DFT results

[PBEsol on HSE06 geometries] baddeleyite-type HfO2, Lu-Cu pair (Lu(Hf)–Cu(i)), charge +1, spin 1/2, about C1 symmetry, nucleus: Hf with 7 O at 2.05 to 2.24 Å and 1 Cu at 2.55 Å, 2.55 Å from the atom with the most spin (remark: hardly checked against measurements for such a metal; the isotropic part lacks core polarization): isotropic ¹⁷⁷Hf hyperfine coupling a = -5.68 MHz, axial ¹⁷⁷Hf hyperfine coupling b (A∥ = a + 2b) = -0.23 MHz